First-principles data

| crystal | case | functional | remark | base-10 logarithm of the per-site net rate in s⁻¹ at 150 °C, assuming no competing reactions | base-10 logarithm of the per-site net rate in s⁻¹ at 250 °C, assuming no competing reactions | base-10 logarithm of the per-site net rate in s⁻¹ at 350 °C, assuming no competing reactions |
|---|---|---|---|---|---|---|
| clean TiN (100) facet | reaction [C7H5O2]* + Ru(tmm)(CO)3 → [C7H5O2]Ru(tmm)(CO)2* + CO (Ru(tmm)(CO)3 = tricarbonyl(trimethylenemethane)ruthenium) at a full inhibitor layer of benzoic acid (bound by PhCOOH → C7H5O2* + ½ H2; 5.6 per nm²), 1.78 nm² supercell, gas pressure 10 Pa | transition-state theory on r²SCAN+rVV10 | not checked against measurements; a structure isn't fully relaxed; from a constrained structure, not a true saddle; its electronic state is in doubt; other bonds change too; the final products' energy is unknown; with estimated vibrations | -185.7 | -150.7 | -126.8 |